Relaxed structures from a DFT study of Ga on Si's site at the Si core of the 30° Shockley partial in SiC (F-43m)

They can include metastable forms and reference structures, such as a clean host or a free molecule. Learned potentials proposed many of the starting structures, and made any amorphous part.

The defect in the dipole's cell (C288GaSi287, charge -1), relaxed in r2SCAN:
576
Lattice="16.4965 -15.1155 0.7512 15.6266 15.1155 -0.6638 0 0 12.3218" pbc="T T T"
C 9.608 7.23 -0.277
Si 20.341 5.346 -0.166
C 20.321 7.225 -0.171
Si 11.404 7.86 -0.191
Si 22.091 7.86 -0.226
C 11.424 9.748 -0.17
C 16.853 2.196 -0.056
Si 13.273 2.825 -0.093
Si 18.619 2.829 -0.08
C 13.224 4.709 -0.144
C 18.572 4.713 -0.124
Si 15.004 5.338 -0.123
C 14.987 7.223 -0.133
Si 16.766 7.851 -0.128
C 16.772 9.736 -0.103
Si 13.215 10.375 -0.107
Si 18.547 10.362 -0.122
C 18.571 12.247 -0.07
Si 11.667 0.301 0.039
C 13.268 12.262 -0.036
Si 15.061 12.896 -0.017
C 9.974 -0.362 0.114
Si 9.987 -2.251 0.229
Si 20.627 -2.191 0.172
C 22.504 -5.35 0.31
C 24.206 -2.799 0.29
Si 8.251 -4.814 0.367
Si 24.297 -4.673 0.371
C 8.273 -2.994 0.361
C 6.462 -5.391 0.454
Si 4.705 -2.234 0.549
Ga 26.132 -2.176 0.649
C 4.735 -0.337 0.659
Si 3.047 0.318 0.745
C 31.684 -0.322 0.847
Si 29.923 0.312 0.901
C 3.237 2.21 0.914
C 26.32 -0.18 0.985
Si 5.057 2.822 0.974
Si 26.524 2.893 1.142
C 5.098 4.714 1.056
C 26.544 4.77 1.172
Si 6.904 5.323 1.187
Si 8.71 7.885 1.234
C 7.368 -0.501 1.26
C 8.785 2.146 1.316
C 24.743 2.369 1.268
C 10.525 4.702 1.326
Si 22.995 5.389 1.29
C 22.982 7.258 1.297
Si 10.565 2.812 1.382
Si 21.274 2.844 1.402
C 15.904 4.709 1.426
C 21.235 4.729 1.366
Si 12.314 5.335 1.379
Si 17.678 5.339 1.416
C 12.306 7.223 1.363
C 17.658 7.223 1.407
Si 19.432 7.85 1.38
Si 14.092 7.853 1.404
C 14.108 9.741 1.432
C 19.431 9.731 1.4
Si 15.891 10.37 1.448
C 23.092 -0.305 1.488
Si 19.602 0.318 1.549
C 14.181 2.194 1.471
C 19.515 2.205 1.465
Si 15.952 2.825 1.472
C 15.936 12.26 1.51
Si 17.719 12.894 1.498
C 12.524 -0.325 1.618
C 17.844 -0.318 1.581
Si 9 0.271 1.57
Si 14.28 0.309 1.581
Si 24.735 0.544 1.596
C 14.401 -12.901 1.695
Si 16.182 -12.274 1.674
C 16.23 -10.381 1.732
Si 18.016 -9.755 1.742
Si 16.218 -4.719 1.737
C 16.169 -2.834 1.686
Si 12.608 -2.209 1.705
Si 17.94 -2.204 1.681
Si 12.689 -9.736 1.782
C 12.689 -7.853 1.798
C 18.029 -7.865 1.764
Si 14.463 -7.231 1.766
Si 19.817 -7.238 1.797
C 14.444 -5.346 1.752
C 19.805 -5.348 1.778
Si 10.886 -4.734 1.816
Si 21.594 -4.711 1.821
C 10.854 -2.851 1.78
C 21.537 -2.821 1.764
Si 7.358 -2.302 1.841
Si 23.325 -2.166 1.76
C 23.415 -7.885 1.915
Si 9.135 -7.246 1.898
C 9.123 -5.377 1.91
C 25.22 -5.323 1.954
Si 5.575 -4.763 2.01
C 5.59 -2.891 2.038
Si 27.035 -4.71 2.118
Si 5.797 0.275 2.114
C 27.126 -2.861 2.271
Si 28.884 -2.224 2.28
C 2.191 -0.326 2.279
Si 0.44 0.314 2.329
C 29.034 -0.32 2.424
Si 27.299 0.341 2.505
C 5.989 2.154 2.504
C 27.385 2.245 2.66
Si 25.66 5.387 2.735
Si 7.816 2.747 2.778
Si 23.89 2.954 2.832
C 7.813 4.665 2.764
C 23.874 4.808 2.822
Si 9.607 5.324 2.837
C 9.609 7.229 2.804
C 22.163 2.227 2.944
C 13.22 4.705 2.937
Si 20.344 5.349 2.914
C 14.989 7.222 2.947
C 20.324 7.23 2.909
Si 11.407 7.853 2.893
Si 22.094 7.868 2.854
C 11.428 9.736 2.918
Si 22.23 0.33 3.038
C 11.482 2.184 2.965
C 16.856 2.197 3.023
Si 13.266 2.819 2.989
Si 18.62 2.83 2.999
C 18.574 4.715 2.956
Si 15.003 5.336 2.958
Si 16.769 7.852 2.952
C 16.779 9.74 2.977
Si 13.218 10.372 2.977
Si 18.558 10.367 2.958
C 18.603 12.259 3.008
C 15.191 -0.321 3.126
C 20.486 -0.308 3.117
Si 11.584 0.303 3.132
Si 16.945 0.311 3.107
C 13.281 12.263 3.059
Si 15.063 12.896 3.071
C 17.06 -12.904 3.203
Si 18.854 -12.275 3.213
C 13.509 -2.839 3.244
C 18.846 -2.831 3.248
Si 15.27 -2.206 3.214
C 9.79 -0.342 3.215
Si 13.53 -12.261 3.258
C 13.569 -10.37 3.306
C 18.905 -10.383 3.283
Si 20.701 -9.761 3.337
Si 15.346 -9.748 3.282
C 15.354 -7.859 3.302
Si 17.134 -7.234 3.3
C 11.784 -5.356 3.342
C 17.117 -5.346 3.286
Si 13.551 -4.722 3.293
Si 18.9 -4.718 3.301
Si 9.943 -2.218 3.313
Si 20.623 -2.194 3.261
C 10.031 -7.862 3.412
C 20.72 -7.864 3.352
Si 11.801 -7.234 3.351
Si 22.517 -7.234 3.425
C 22.521 -5.328 3.391
C 24.333 -2.748 3.397
C 6.455 -5.372 3.535
Si 8.217 -4.734 3.454
Si 24.322 -4.669 3.455
C 8.179 -2.816 3.453
Si 4.767 -2.242 3.624
Si 26.199 -2.19 3.728
C 4.948 -0.349 3.715
Si 3.146 0.304 3.808
C 31.659 -0.322 3.935
Si 29.906 0.316 3.989
Si 24.775 0.53 3.959
C 3.261 2.199 3.988
Si 5.072 2.812 4.047
C 26.421 -0.311 4.051
C 5.104 4.71 4.129
Si 26.539 2.907 4.227
C 24.781 2.349 4.349
C 26.549 4.778 4.256
Si 6.906 5.322 4.263
Si 8.71 7.878 4.315
C 8.75 2.127 4.415
C 10.518 4.692 4.408
C 21.233 4.731 4.447
Si 22.992 5.394 4.378
C 12.306 7.215 4.445
C 22.98 7.261 4.379
C 14.183 2.193 4.548
C 19.511 2.206 4.546
Si 10.552 2.797 4.469
Si 21.269 2.846 4.485
C 15.905 4.709 4.505
Si 12.312 5.327 4.461
Si 17.678 5.338 4.496
C 17.658 7.221 4.488
Si 14.093 7.848 4.485
Si 19.432 7.848 4.461
C 14.111 9.737 4.512
C 19.429 9.728 4.484
Si 15.895 10.368 4.527
C 23.195 -0.271 4.596
Si 14.283 0.308 4.642
Si 19.591 0.32 4.638
Si 15.954 2.824 4.551
C 15.945 12.258 4.588
Si 17.726 12.895 4.571
C 12.531 -0.328 4.665
C 17.836 -0.318 4.666
C 14.397 -12.9 4.778
Si 16.179 -12.271 4.755
C 16.229 -10.379 4.813
Si 18.015 -9.751 4.823
C 18.031 -7.86 4.844
Si 14.464 -7.23 4.848
C 14.444 -5.345 4.835
Si 16.218 -4.719 4.819
C 10.854 -2.857 4.835
C 16.168 -2.834 4.77
C 21.572 -2.808 4.838
Si 12.608 -2.212 4.772
Si 17.937 -2.203 4.764
Si 8.928 0.263 4.822
Si 12.693 -9.733 4.864
C 12.691 -7.851 4.882
Si 19.821 -7.233 4.878
C 19.813 -5.341 4.858
Si 10.887 -4.737 4.883
Si 21.606 -4.702 4.903
Si 23.369 -2.141 4.86
C 23.416 -7.884 4.993
Si 9.134 -7.248 4.96
C 9.124 -5.381 4.956
C 25.22 -5.328 5.038
Si 5.572 -4.768 5.102
Si 7.336 -2.295 5.103
Si 27.029 -4.724 5.193
C 5.578 -2.9 5.15
C 27.064 -2.832 5.293
C 2.204 -0.323 5.324
Si 28.88 -2.212 5.354
Si 0.45 0.314 5.386
Si 5.72 0.292 5.368
C 29.007 -0.314 5.523
Si 27.248 0.336 5.607
C 5.956 2.179 5.603
C 7.34 -0.489 5.682
C 27.378 2.233 5.737
C 7.807 4.673 5.846
Si 25.655 5.39 5.815
Si 7.797 2.762 5.869
Si 23.897 2.907 5.898
C 23.879 4.782 5.895
Si 9.605 5.325 5.919
C 9.609 7.229 5.884
Si 22.091 7.861 5.935
C 11.499 2.184 6.043
C 22.16 2.227 6.018
C 13.225 4.705 6.017
C 18.572 4.714 6.037
Si 15.005 5.336 6.038
Si 20.341 5.346 5.996
C 14.99 7.22 6.028
C 20.321 7.226 5.99
Si 16.768 7.849 6.033
Si 11.407 7.852 5.969
C 11.428 9.744 5.989
Si 18.55 10.362 6.039
Si 22.26 0.341 6.103
C 16.853 2.196 6.105
Si 13.273 2.823 6.067
Si 18.618 2.83 6.081
C 16.775 9.735 6.058
Si 13.222 10.37 6.053
C 18.575 12.247 6.091
C 13.275 12.26 6.126
Si 15.07 12.896 6.145
C 15.173 -0.32 6.209
C 20.502 -0.303 6.18
Si 11.667 0.301 6.2
Si 16.935 0.311 6.189
C 17.064 -12.904 6.277
Si 13.527 -12.267 6.34
Si 18.859 -12.276 6.288
C 13.497 -2.835 6.325
C 18.855 -2.83 6.324
Si 15.262 -2.205 6.295
Si 20.634 -2.188 6.335
C 9.974 -0.362 6.275
C 13.567 -10.375 6.388
C 18.907 -10.384 6.358
Si 20.703 -9.765 6.413
Si 15.345 -9.75 6.363
C 15.354 -7.86 6.383
C 20.721 -7.868 6.431
Si 11.796 -7.23 6.432
Si 17.135 -7.234 6.381
C 11.774 -5.349 6.423
C 17.12 -5.346 6.366
Si 13.545 -4.72 6.374
Si 18.903 -4.717 6.38
Si 9.987 -2.251 6.39
C 10.021 -7.85 6.493
Si 22.517 -7.238 6.506
C 22.519 -5.332 6.473
Si 8.251 -4.814 6.528
Si 24.318 -4.678 6.542
C 8.272 -2.993 6.522
C 24.321 -2.759 6.487
C 6.462 -5.39 6.616
Si 4.708 -2.233 6.71
Si 26.155 -2.175 6.813
C 4.736 -0.336 6.82
Si 3.048 0.319 6.906
C 31.685 -0.322 7.008
C 26.305 -0.284 7.122
Si 29.927 0.315 7.062
C 3.238 2.211 7.075
Si 5.058 2.822 7.135
C 5.098 4.714 7.217
Si 26.524 2.892 7.302
C 26.543 4.767 7.333
Si 6.904 5.322 7.348
C 7.369 -0.501 7.421
C 24.751 2.348 7.423
Si 8.71 7.875 7.398
C 8.785 2.146 7.477
Si 10.565 2.81 7.543
C 10.525 4.7 7.486
C 21.234 4.729 7.527
Si 12.316 5.331 7.539
Si 22.994 5.388 7.451
C 12.308 7.217 7.521
C 22.982 7.257 7.459
Si 19.432 7.85 7.541
C 14.18 2.194 7.632
C 19.515 2.205 7.625
Si 15.952 2.824 7.633
Si 21.273 2.844 7.563
C 15.904 4.709 7.587
Si 17.678 5.339 7.578
C 17.658 7.222 7.569
Si 14.094 7.85 7.564
C 14.111 9.738 7.591
C 19.432 9.731 7.562
Si 15.894 10.368 7.608
C 17.842 -0.318 7.741
C 23.087 -0.31 7.651
Si 9 0.27 7.731
Si 14.279 0.309 7.742
Si 19.6 0.319 7.71
C 15.943 12.258 7.669
Si 17.723 12.894 7.658
Si 16.184 -12.274 7.835
C 16.168 -2.834 7.845
Si 17.938 -2.204 7.84
C 12.524 -0.325 7.779
Si 24.728 0.527 7.758
C 14.403 -12.902 7.857
C 16.23 -10.382 7.893
Si 18.016 -9.755 7.903
Si 12.689 -9.738 7.943
C 18.03 -7.864 7.925
Si 14.463 -7.232 7.926
C 14.443 -5.347 7.913
C 19.808 -5.347 7.938
Si 16.217 -4.719 7.897
C 10.853 -2.852 7.941
C 21.554 -2.822 7.918
Si 12.607 -2.209 7.866
Si 23.338 -2.161 7.944
C 12.689 -7.855 7.959
Si 19.819 -7.237 7.959
Si 10.886 -4.734 7.977
Si 21.598 -4.711 7.985
Si 7.359 -2.302 8.002
C 23.415 -7.885 8.076
Si 9.134 -7.246 8.059
C 9.122 -5.377 8.071
C 25.221 -5.332 8.119
Si 5.575 -4.763 8.171
C 5.591 -2.891 8.199
Si 27.03 -4.727 8.269
C 27.067 -2.835 8.335
Si 5.797 0.275 8.276
Si 28.885 -2.221 8.425
C 2.191 -0.326 8.439
Si 0.441 0.314 8.491
C 29.03 -0.323 8.581
Si 27.294 0.319 8.676
C 5.989 2.154 8.665
C 27.378 2.226 8.81
Si 7.816 2.746 8.939
C 7.813 4.663 8.925
Si 25.659 5.386 8.895
Si 23.891 2.944 8.992
C 23.875 4.8 8.979
Si 9.607 5.322 8.999
C 9.608 7.225 8.964
Si 11.407 7.85 9.045
Si 22.093 7.868 9.015
C 11.482 2.183 9.126
C 22.162 2.224 9.103
C 13.22 4.705 9.098
C 18.574 4.715 9.117
Si 15.003 5.335 9.119
Si 20.343 5.348 9.075
C 14.988 7.222 9.109
C 20.323 7.23 9.07
Si 16.769 7.851 9.114
C 11.428 9.731 9.061
C 16.779 9.739 9.138
Si 13.217 10.37 9.132
Si 18.558 10.367 9.12
Si 22.224 0.328 9.204
C 16.856 2.197 9.184
Si 13.266 2.819 9.151
Si 18.62 2.83 9.16
C 13.278 12.261 9.2
C 18.603 12.259 9.17
Si 15.061 12.894 9.223
C 15.19 -0.321 9.287
C 20.482 -0.311 9.276
Si 11.584 0.303 9.293
Si 16.945 0.311 9.268
C 17.061 -12.904 9.364
Si 13.528 -12.269 9.417
Si 18.855 -12.275 9.374
C 18.904 -10.384 9.444
Si 15.344 -9.751 9.443
C 17.116 -5.348 9.446
C 13.508 -2.84 9.405
C 18.844 -2.833 9.402
Si 15.27 -2.206 9.374
Si 20.62 -2.198 9.418
C 9.79 -0.342 9.376
C 13.566 -10.376 9.467
Si 20.701 -9.762 9.498
C 15.352 -7.861 9.463
C 20.719 -7.866 9.513
Si 11.8 -7.235 9.512
Si 17.133 -7.235 9.461
C 11.784 -5.356 9.502
Si 13.55 -4.723 9.454
Si 18.898 -4.72 9.461
Si 9.943 -2.218 9.475
C 10.03 -7.864 9.572
Si 22.516 -7.237 9.589
C 22.519 -5.331 9.553
Si 8.216 -4.734 9.615
Si 24.321 -4.675 9.624
C 8.179 -2.816 9.614
C 24.327 -2.751 9.562
C 6.455 -5.372 9.696
Si 4.768 -2.242 9.786
Si 26.195 -2.197 9.892
C 4.948 -0.349 9.876
Si 3.145 0.303 9.969
C 31.656 -0.324 10.093
Si 24.774 0.518 10.126
C 3.261 2.198 10.149
C 26.419 -0.319 10.219
Si 29.902 0.313 10.156
Si 5.072 2.81 10.208
C 5.103 4.708 10.29
Si 26.538 2.902 10.387
C 26.548 4.774 10.413
Si 6.905 5.32 10.424
C 24.78 2.34 10.51
Si 22.992 5.391 10.537
C 22.981 7.259 10.538
Si 8.709 7.878 10.477
C 8.75 2.127 10.576
Si 10.551 2.797 10.631
Si 21.269 2.845 10.646
C 10.517 4.692 10.57
C 21.233 4.73 10.607
Si 12.311 5.331 10.621
C 12.303 7.219 10.604
C 17.658 7.222 10.649
Si 19.431 7.848 10.622
Si 14.091 7.851 10.645
C 19.428 9.728 10.645
C 14.183 2.194 10.71
C 19.511 2.205 10.706
Si 15.953 2.825 10.712
C 15.904 4.709 10.667
Si 17.678 5.338 10.657
C 14.107 9.739 10.671
Si 15.891 10.369 10.688
C 15.939 12.259 10.745
Si 17.722 12.895 10.731
C 12.531 -0.328 10.826
C 17.835 -0.319 10.826
C 23.188 -0.28 10.754
Si 14.283 0.308 10.803
Si 19.59 0.318 10.8
C 14.396 -12.902 10.937
Si 16.178 -12.273 10.915
C 16.167 -2.835 10.929
Si 12.608 -2.212 10.933
Si 17.936 -2.204 10.923
C 16.227 -10.381 10.974
Si 18.013 -9.753 10.984
Si 12.691 -9.735 11.025
C 12.69 -7.853 11.042
C 18.028 -7.863 11.005
Si 14.463 -7.231 11.009
Si 19.817 -7.237 11.04
C 14.443 -5.346 10.996
C 19.806 -5.346 11.017
Si 10.887 -4.737 11.044
Si 16.217 -4.72 10.979
C 10.854 -2.857 10.996
C 21.546 -2.813 10.986
Si 23.343 -2.161 11.029
Si 8.927 0.263 10.983
Si 9.134 -7.249 11.12
C 9.124 -5.381 11.117
Si 21.597 -4.707 11.065
C 23.415 -7.888 11.154
C 25.219 -5.334 11.198
Si 5.572 -4.768 11.263
Si 27.034 -4.726 11.342
C 5.577 -2.901 11.312
Si 7.335 -2.295 11.264
C 27.111 -2.877 11.356
Si 28.866 -2.223 11.502
C 2.203 -0.324 11.484
Si 0.447 0.313 11.547
Si 5.72 0.292 11.529
C 29.003 -0.319 11.683
C 7.34 -0.489 11.843
Si 27.244 0.341 11.787
C 5.956 2.178 11.764
C 27.384 2.245 11.89
Si 7.797 2.762 12.031
C 7.807 4.673 12.007
Si 25.655 5.388 11.976
Si 23.896 2.909 12.061
C 23.878 4.783 12.053
Si 9.605 5.327 12.08
C 11.499 2.185 12.204
C 22.159 2.226 12.178
C 20.501 -0.305 12.341
Si 22.261 0.339 12.264
C 17.062 -12.905 12.438
Si 18.857 -12.277 12.449
C 15.173 -0.32 12.37
Si 16.936 0.31 12.351
Si 13.527 -12.264 12.499
C 13.569 -10.372 12.548
C 18.904 -10.387 12.519
Si 15.345 -9.749 12.525
C 15.354 -7.86 12.544
Si 17.134 -7.235 12.542
C 17.118 -5.347 12.527
Si 13.545 -4.72 12.535
Si 18.9 -4.719 12.541
C 13.498 -2.835 12.486
C 18.849 -2.831 12.484
Si 15.263 -2.205 12.456
Si 20.7 -9.769 12.574
C 20.716 -7.875 12.592
Si 11.796 -7.231 12.593
C 11.775 -5.349 12.584
C 10.022 -7.851 12.653
Si 22.509 -7.244 12.667
